Simulation summary

non-crystalline SiO₂ with 4.1 surface OH groups per square nanometer, reaction O-H* + Hf(NEtMe)4 → O-Hf(NEtMe)3* + HNEtMe (Hf(NEtMe)4 = tetrakis(ethylmethylamido)hafnium) at a full inhibitor layer of butylphosphonic acid (bound by BuPO3H2 + OH* → PC4H10O3* + H2O; 3.4 per nm²), less one molecule per cell,, in-plane cell area 1.45 nm² / r2SCAN+rVV10 (remark: an unconfirmed saddle; one patch of a glass that a learned potential made; the slab has a lower form) / Bader charge of the reacting O atom at the transition state -1.60 e / Bader charge of the reacting H atom at the transition state 0.47 e / Bader charge of the reacting Hf atom at the transition state 2.51 e / Bader charge of the reacting N atom at the transition state -1.17 e